{"formula": "tungsten digermanide", "sg": "P6222, no. 180", "xc": "PET-OMAD-S (machine-learned potential)", "bulk modulus B0 [GPa]": 188}
{"formula": "Ca2ScAgTe4", "sg": "P2/m", "xc": "PBEsol", "bulk modulus B0 [GPa]": 50}
{"formula": "Sb2SSeTe", "sg": "C2/m, no. 12", "xc": "rVV10", "bulk modulus B0 [GPa]": 36}
{"formula": "In2SnMoO8", "sg": "Cmmm", "xc": "PET-MAD-S 1.6 (machine-learned potential)", "bulk modulus B0 [GPa]": 182}